{"compound": "Mn-Fe compound MnFe2", "space_group": "Fmmm, orthorhombic", "system": "(001)-oriented surface, 17.8 Å thin film", "method": "PBE", "average DOS within approximately ±0.2 eV of the Fermi level [states/eV per atom]": 1.145, "spin polarization around the Fermi energy [%]": 37.69, "largest local spin magnetic moment μ_spin [μ_B]": 2.338}
{"compound": "LaRu2P2", "space_group": "I4/mmm", "system": "(101) surface, 11.4 Å film", "method": "PW91", "remark": "doubtful: it includes the strain energy of another functional's geometry", "surface energy per unit area [J m⁻²]": 1.5}